Computed values

[r2SCAN meta-GGA] orthorhombic VFe₄Ni₃ (Immm): Drude plasma frequency = 4.11 eV, RMS Fermi velocity = 4.01 ×10⁵ m/s, bulk resistivity × electron mean free path = 13.3 ×10⁻¹⁶ Ω m², min. plasma freq. = 3.00 eV, maximum plasma energy ħω_p = 4.59 eV, product of bulk resistivity and mean free path (ρ0λ) along the optimal axis = 10.2 ×10⁻¹⁶ Ω m²
[r2SCAN meta-GGA] Ba3SrPt2O9 (P-3m1): Drude plasma frequency = 1.28 eV, RMS Fermi velocity = 1.31 ×10⁵ m/s, bulk resistivity × electron mean free path = 41.8 ×10⁻¹⁶ Ω m², min. plasma freq. = 1.27 eV, maximum plasma energy ħω_p = 1.31 eV, product of bulk resistivity and mean free path (ρ0λ) along the optimal axis = 37.5 ×10⁻¹⁶ Ω m²
[r2SCAN meta-GGA] Y5Pd2Pt (I4/mcm): Drude plasma frequency = 1.80 eV, RMS Fermi velocity = 1.75 ×10⁵ m/s, bulk resistivity × electron mean free path = 29.5 ×10⁻¹⁶ Ω m², min. plasma freq. = 1.53 eV, maximum plasma energy ħω_p = 1.92 eV, product of bulk resistivity and mean free path (ρ0λ) along the optimal axis = 26.3 ×10⁻¹⁶ Ω m²
[r2SCAN meta-GGA] SrBe13 (Fm-3c): Drude plasma frequency = 2.90 eV, RMS Fermi velocity = 5.57 ×10⁵ m/s, bulk resistivity × electron mean free path = 33.8 ×10⁻¹⁶ Ω m²
[r2SCAN meta-GGA] Nb4CoRu5 (C2/m): Drude plasma frequency = 3.08 eV, RMS Fermi velocity = 3.68 ×10⁵ m/s, bulk resistivity × electron mean free path = 20.7 ×10⁻¹⁶ Ω m², min. plasma freq. = 2.65 eV, maximum plasma energy ħω_p = 3.37 eV, product of bulk resistivity and mean free path (ρ0λ) along the optimal axis = 17.4 ×10⁻¹⁶ Ω m²
[r2SCAN meta-GGA] orthorhombic Co₂PdZn₈ (Immm): Drude plasma frequency = 3.24 eV, RMS Fermi velocity = 3.97 ×10⁵ m/s, bulk resistivity × electron mean free path = 20.6 ×10⁻¹⁶ Ω m², min. plasma freq. = 2.76 eV, maximum plasma energy ħω_p = 3.49 eV, product of bulk resistivity and mean free path (ρ0λ) along the optimal axis = 18.5 ×10⁻¹⁶ Ω m²
[r2SCAN meta-GGA] tetragonal Ba₂Mg₄AgGe₃ (P-4m2): Drude plasma frequency = 3.04 eV, RMS Fermi velocity = 6.71 ×10⁵ m/s, bulk resistivity × electron mean free path = 42.2 ×10⁻¹⁶ Ω m², min. plasma freq. = 1.35 eV, maximum plasma energy ħω_p = 3.60 eV, product of bulk resistivity and mean free path (ρ0λ) along the optimal axis = 30.8 ×10⁻¹⁶ Ω m²
[r2SCAN meta-GGA] tetragonal La₂ZrPd₉ (P4/mmm): Drude plasma frequency = 3.85 eV, RMS Fermi velocity = 6.69 ×10⁵ m/s, bulk resistivity × electron mean free path = 24.5 ×10⁻¹⁶ Ω m², min. plasma freq. = 3.77 eV, maximum plasma energy ħω_p = 4.00 eV, product of bulk resistivity and mean free path (ρ0λ) along the optimal axis = 23.5 ×10⁻¹⁶ Ω m²
[r2SCAN meta-GGA] PaZrCo2 (Amm2): Drude plasma frequency = 3.29 eV, RMS Fermi velocity = 3.11 ×10⁵ m/s, bulk resistivity × electron mean free path = 15.5 ×10⁻¹⁶ Ω m², min. plasma freq. = 2.88 eV, maximum plasma energy ħω_p = 3.79 eV, product of bulk resistivity and mean free path (ρ0λ) along the optimal axis = 12.5 ×10⁻¹⁶ Ω m²
[r2SCAN meta-GGA] Zr2Ti2GeSi (P4mm): Drude plasma frequency = 3.38 eV, RMS Fermi velocity = 3.73 ×10⁵ m/s, bulk resistivity × electron mean free path = 17.8 ×10⁻¹⁶ Ω m², min. plasma freq. = 2.33 eV, maximum plasma energy ħω_p = 3.80 eV, product of bulk resistivity and mean free path (ρ0λ) along the optimal axis = 14.6 ×10⁻¹⁶ Ω m²
[r2SCAN+rVV10] tetragonal Ca₂BiSb₂ (P4/mbm): Drude plasma frequency = 3.07 eV, RMS Fermi velocity = 4.25 ×10⁵ m/s, bulk resistivity × electron mean free path = 27.2 ×10⁻¹⁶ Ω m², min. plasma freq. = 2.56 eV, maximum plasma energy ħω_p = 3.89 eV, product of bulk resistivity and mean free path (ρ0λ) along the optimal axis = 23.7 ×10⁻¹⁶ Ω m²
[r2SCAN meta-GGA] tetragonal YHfCu₄ (P4/mmm): Drude plasma frequency = 3.69 eV, RMS Fermi velocity = 4.97 ×10⁵ m/s, bulk resistivity × electron mean free path = 19.4 ×10⁻¹⁶ Ω m², min. plasma freq. = 2.19 eV, maximum plasma energy ħω_p = 4.25 eV, product of bulk resistivity and mean free path (ρ0λ) along the optimal axis = 14.5 ×10⁻¹⁶ Ω m²
[r2SCAN meta-GGA] orthorhombic Zr₄Cu₃Au (Pmm2): Drude plasma frequency = 2.87 eV, RMS Fermi velocity = 2.52 ×10⁵ m/s, bulk resistivity × electron mean free path = 16.3 ×10⁻¹⁶ Ω m², min. plasma freq. = 2.52 eV, maximum plasma energy ħω_p = 3.06 eV, product of bulk resistivity and mean free path (ρ0λ) along the optimal axis = 13.3 ×10⁻¹⁶ Ω m²
[r2SCAN meta-GGA] orthorhombic CoCu₂ (Cmcm): Drude plasma frequency = 5.08 eV, RMS Fermi velocity = 4.83 ×10⁵ m/s, bulk resistivity × electron mean free path = 10.1 ×10⁻¹⁶ Ω m², min. plasma freq. = 3.54 eV, maximum plasma energy ħω_p = 6.24 eV, product of bulk resistivity and mean free path (ρ0λ) along the optimal axis = 7.10 ×10⁻¹⁶ Ω m²
[r2SCAN+rVV10] rhombohedral Y₈Ge₃BiTe₄ (R-3m): Drude plasma frequency = 2.74 eV, RMS Fermi velocity = 7.01 ×10⁵ m/s, bulk resistivity × electron mean free path = 46.4 ×10⁻¹⁶ Ω m², min. plasma freq. = 2.68 eV, maximum plasma energy ħω_p = 2.77 eV, product of bulk resistivity and mean free path (ρ0λ) along the optimal axis = 45.7 ×10⁻¹⁶ Ω m²
[r2SCAN meta-GGA] cubic Y₂GaAl (Fm-3m): Drude plasma frequency = 4.03 eV, RMS Fermi velocity = 6.43 ×10⁵ m/s, bulk resistivity × electron mean free path = 21.0 ×10⁻¹⁶ Ω m²
[r2SCAN meta-GGA] Mg2CoSn2 (C2/c): Drude plasma frequency = 3.21 eV, RMS Fermi velocity = 4.21 ×10⁵ m/s, bulk resistivity × electron mean free path = 21.8 ×10⁻¹⁶ Ω m², min. plasma freq. = 2.34 eV, maximum plasma energy ħω_p = 3.80 eV, product of bulk resistivity and mean free path (ρ0λ) along the optimal axis = 16.9 ×10⁻¹⁶ Ω m²
[r2SCAN meta-GGA] tetragonal Sr₂Ni₃CuSn₄ (P-4m2): Drude plasma frequency = 4.45 eV, RMS Fermi velocity = 5.72 ×10⁵ m/s, bulk resistivity × electron mean free path = 14.9 ×10⁻¹⁶ Ω m², min. plasma freq. = 3.45 eV, maximum plasma energy ħω_p = 4.88 eV, product of bulk resistivity and mean free path (ρ0λ) along the optimal axis = 12.0 ×10⁻¹⁶ Ω m²
[r2SCAN meta-GGA] rhombohedral NiPd₄Se₈ (R-3m): Drude plasma frequency = 1.79 eV, RMS Fermi velocity = 3.35 ×10⁵ m/s, bulk resistivity × electron mean free path = 58.8 ×10⁻¹⁶ Ω m², min. plasma freq. = 1.63 eV, maximum plasma energy ħω_p = 1.86 eV, product of bulk resistivity and mean free path (ρ0λ) along the optimal axis = 56.0 ×10⁻¹⁶ Ω m²
[r2SCAN+rVV10] hexagonal Ca₆GaSb₂ (P-62m): Drude plasma frequency = 1.23 eV, RMS Fermi velocity = 2.68 ×10⁵ m/s, bulk resistivity × electron mean free path = 101 ×10⁻¹⁶ Ω m², min. plasma freq. = 1.06 eV, maximum plasma energy ħω_p = 1.50 eV, product of bulk resistivity and mean free path (ρ0λ) along the optimal axis = 70.2 ×10⁻¹⁶ Ω m²
[r2SCAN meta-GGA] monoclinic MgCu₃Zn₉ (C2/m): Drude plasma frequency = 5.61 eV, RMS Fermi velocity = 8.42 ×10⁵ m/s, bulk resistivity × electron mean free path = 14.4 ×10⁻¹⁶ Ω m², min. plasma freq. = 5.36 eV, maximum plasma energy ħω_p = 5.96 eV, product of bulk resistivity and mean free path (ρ0λ) along the optimal axis = 12.6 ×10⁻¹⁶ Ω m²
[r2SCAN+rVV10] HgIn3F3 (P21/m): Drude plasma frequency = 1.74 eV, RMS Fermi velocity = 2.85 ×10⁵ m/s, bulk resistivity × electron mean free path = 54.7 ×10⁻¹⁶ Ω m², min. plasma freq. = 0.95 eV, maximum plasma energy ħω_p = 2.47 eV, product of bulk resistivity and mean free path (ρ0λ) along the optimal axis = 33.4 ×10⁻¹⁶ Ω m²
[r2SCAN meta-GGA] monoclinic Pd₂Pt₆In (C2/m): Drude plasma frequency = 5.76 eV, RMS Fermi velocity = 4.06 ×10⁵ m/s, bulk resistivity × electron mean free path = 6.94 ×10⁻¹⁶ Ω m², min. plasma freq. = 5.06 eV, maximum plasma energy ħω_p = 6.38 eV, product of bulk resistivity and mean free path (ρ0λ) along the optimal axis = 5.63 ×10⁻¹⁶ Ω m²
[r2SCAN meta-GGA] ScCu4Zn8 (I4/mmm): Drude plasma frequency = 4.76 eV, RMS Fermi velocity = 5.45 ×10⁵ m/s, bulk resistivity × electron mean free path = 12.7 ×10⁻¹⁶ Ω m², min. plasma freq. = 4.70 eV, maximum plasma energy ħω_p = 4.90 eV, product of bulk resistivity and mean free path (ρ0λ) along the optimal axis = 12.1 ×10⁻¹⁶ Ω m²
[r2SCAN meta-GGA] tetragonal Sc₅Co₂Pt (I4/mcm): Drude plasma frequency = 1.90 eV, RMS Fermi velocity = 1.87 ×10⁵ m/s, bulk resistivity × electron mean free path = 28.2 ×10⁻¹⁶ Ω m², min. plasma freq. = 1.60 eV, maximum plasma energy ħω_p = 2.03 eV, product of bulk resistivity and mean free path (ρ0λ) along the optimal axis = 25.2 ×10⁻¹⁶ Ω m²
[r2SCAN meta-GGA] tetragonal EuRhGe₃ (I4mm): Drude plasma frequency = 3.37 eV, RMS Fermi velocity = 4.32 ×10⁵ m/s, bulk resistivity × electron mean free path = 19.7 ×10⁻¹⁶ Ω m², min. plasma freq. = 3.17 eV, maximum plasma energy ħω_p = 3.73 eV, product of bulk resistivity and mean free path (ρ0λ) along the optimal axis = 15.7 ×10⁻¹⁶ Ω m²
[r2SCAN meta-GGA] hexagonal Nb₄InC₃ (P6₃/mmc): Drude plasma frequency = 3.01 eV, RMS Fermi velocity = 4.13 ×10⁵ m/s, bulk resistivity × electron mean free path = 24.2 ×10⁻¹⁶ Ω m², min. plasma freq. = 1.87 eV, maximum plasma energy ħω_p = 3.44 eV, product of bulk resistivity and mean free path (ρ0λ) along the optimal axis = 19.0 ×10⁻¹⁶ Ω m²
[r2SCAN meta-GGA] tetragonal BaAg₄Al₄ (P4₂/nmc): Drude plasma frequency = 4.17 eV, RMS Fermi velocity = 5.76 ×10⁵ m/s, bulk resistivity × electron mean free path = 17.8 ×10⁻¹⁶ Ω m², min. plasma freq. = 3.10 eV, maximum plasma energy ħω_p = 4.61 eV, product of bulk resistivity and mean free path (ρ0λ) along the optimal axis = 14.7 ×10⁻¹⁶ Ω m²
[r2SCAN meta-GGA] Ca3Mg2Sn4 (C2/m): Drude plasma frequency = 2.46 eV, RMS Fermi velocity = 5.64 ×10⁵ m/s, bulk resistivity × electron mean free path = 47.5 ×10⁻¹⁶ Ω m², min. plasma freq. = 1.57 eV, maximum plasma energy ħω_p = 2.92 eV, product of bulk resistivity and mean free path (ρ0λ) along the optimal axis = 35.5 ×10⁻¹⁶ Ω m²
[r2SCAN meta-GGA] TaNi9Ga2 (P4/mmm): Drude plasma frequency = 2.42 eV, RMS Fermi velocity = 2.27 ×10⁵ m/s, bulk resistivity × electron mean free path = 25.2 ×10⁻¹⁶ Ω m², min. plasma freq. = 2.10 eV, maximum plasma energy ħω_p = 2.56 eV, product of bulk resistivity and mean free path (ρ0λ) along the optimal axis = 21.8 ×10⁻¹⁶ Ω m²
[r2SCAN meta-GGA] TaW2 (C2/m): Drude plasma frequency = 6.33 eV, RMS Fermi velocity = 8.01 ×10⁵ m/s, bulk resistivity × electron mean free path = 10.7 ×10⁻¹⁶ Ω m², min. plasma freq. = 5.71 eV, maximum plasma energy ħω_p = 6.76 eV, product of bulk resistivity and mean free path (ρ0λ) along the optimal axis = 9.23 ×10⁻¹⁶ Ω m²
[r2SCAN meta-GGA] tetragonal La₉In₂Sn (P4/mmm): Drude plasma frequency = 3.12 eV, RMS Fermi velocity = 3.32 ×10⁵ m/s, bulk resistivity × electron mean free path = 18.1 ×10⁻¹⁶ Ω m², min. plasma freq. = 2.97 eV, maximum plasma energy ħω_p = 3.20 eV, product of bulk resistivity and mean free path (ρ0λ) along the optimal axis = 17.1 ×10⁻¹⁶ Ω m²